Simulation summary

When a molybdenum dopant on a vanadium site in ZrVF₆ (I4/mmm) (1 out of 4) is calculated with r2SCAN (remark: doubtful: it includes the strain energy of another functional's geometry), the substitutional energy is 4.7 eV.